Q: What does r²SCAN give for LiSn2 [P4/mmm]?
A: The formation energy is -0.1 eV per atom.

Q: What does an independent-particle absorption spectrum (r²SCAN+rVV10, shifted to HSE06's gap) give for monoclinic SbPO₄ [P2₁/m]?
A: The birefringence at 589 nm is 0.119, the refractive index at 589 nm is 1.89 and the theoretical height of the onset of absorption above the band gap is 0.36 eV.

Q: What does GGA-PBE give for rhombohedral potassium magnesium arsenide KMg₄As₃ [R-3m]?
A: The theoretical least direct gap is 0.74 eV.

Q: What does GGA-PBEsol give for MgAlSiN3 [P21]?
A: The formation energy is -1.3 eV per atom.